Computed values

At the r²SCAN+rVV10 level, a Pb₃Bi₂Te₆(101̄1) slab [P3₁12] shows a surface energy γ of 0.4 J/m^2.